DFT results

tetragonal Sc8Ag [I4/mmm]
functional: r²SCAN
450 nm reflectance: 43 %
550 nm reflectance: 47 %
633 nm reflectance: 50 %
650 nm reflectance: 51 %

hexagonal SrPd6Ge4 [P-6m2]
functional: r²SCAN
450 nm reflectance: 50 %
550 nm reflectance: 51 %
633 nm reflectance: 48 %
650 nm reflectance: 49 %